Calculated properties

Within DFT-PBEsol, the point defect Bi_Ga in zinc-blende GaAs (space group F-43m) (uncharged) (remark: from a small supercell, whose images affect the defect strongly) is found to have a Bi–As distance to the 4 nearest As neighbors of 2.77 Å and a spring constant along the Bi–As axis for each of the 4 nearest As atoms of 5.6 eV/Å².